Simulation summary

compound, symmetry, case, functional, result
In3Ir2Sc3(10-10), #189, 6.4 Å thick, HSE06, calculated band gap 0.0 eV
Ba2ZnIn3Ga4, P-4m2, "neutral In vacancy (4-fold site), 30-atom cell, from the pure elements", PET-OMat-S (machine-learned potential), ΔEf 1.0 eV
CuLaSrSe3(010), #11, 8.2 Å thick, HISS+SOC, electron affinity χ 2.7 eV
Al6PAs5, C2, -, HSE06, effective mass of electrons 0.30 m_0